Calculated properties

Sc2HfZrN2O4 (space group C2) by r2SCAN → directionally averaged hole effective mass (harmonic mean) 0.971 m_0
ScGe2NbO6 (space group Amm2) by r2SCAN → directionally averaged hole effective mass (harmonic mean) 0.866 m_0, arithmetic mean of the Voigt and Reuss shear moduli 34.87 GPa, Young's modulus (Voigt–Reuss–Hill average) 92.90 GPa, polycrystalline Poisson's ratio ν (Hill average) 0.332, longitudinal sound velocity vl (polycrystalline) 5.476 km/s
K2TaBiO6 (space group Fm-3m) by MS1 (remark: doubtful) → directionally averaged hole effective mass (harmonic mean) 1.499 m_0
SrMgAlNbO6 (space group F-43m) by HLE17 (remark: doubtful) → directionally averaged hole effective mass (harmonic mean) 1.411 m_0
CsNa2P (space group R3m) by r2SCAN → directionally averaged hole effective mass (harmonic mean) 0.809 m_0
CsTaOBr3Cl (space group P1) by r2SCAN (remark: doubtful) → directionally averaged hole effective mass (harmonic mean) 1.747 m_0
InGa5AlP7 (space group R3m) by r2SCAN → directionally averaged hole effective mass (harmonic mean) 0.350 m_0
BaMgB2O5 (space group C2) by r2SCAN+D3(BJ) (remark: doubtful) → directionally averaged hole effective mass (harmonic mean) 2.923 m_0
Sr2Cd2In6O12Te (space group Fmm2) by r2SCAN (remark: doubtful) → directionally averaged hole effective mass (harmonic mean) 7.234 m_0
Si3GeS6Se2 (space group P1) by LDA → directionally averaged hole effective mass (harmonic mean) 1.614 m_0
SrSnSeO6 (space group P312) by PBEsol (remark: doubtful) → directionally averaged hole effective mass (harmonic mean) 4.413 m_0
KAuCl2 (space group P63/mmc) by MS0 (remark: doubtful) → directionally averaged hole effective mass (harmonic mean) 2.523 m_0